amorphous Sb46Ge13Se41 / r2SCAN+rVV10 (remark: a learned potential made the glass; this method failed its lab check; its conductivities tend to be low) / Allen-Feldman thermal conductivity at 300 K: 0.152 W/(m K) / thermal diffusivity at 300 K: 0.115 mm²/s